Simulation summary

undercoordinated C atom with three Si neighbours near the interface of 4H-SiC/SiO2 on the polar faces of the 4H-SiC, 0.8 Å into the 4H-SiC from interface 2, the C face, (000-1), of 4H-SiC against SiO2, total charge +1, reaction: among the atoms of C-H + H in a bond of the channel, a step that breaks C-H and Si-H and forms C-H and C-Si / HISS (remark: one path at one site in one model; a more direct path may be much lower; the same calculation in HSE06 missed its lab check) / ETS (ref. neutral dangling bond + H2(g) + h⁺ at the 4H-SiC VBM): -1.28 eV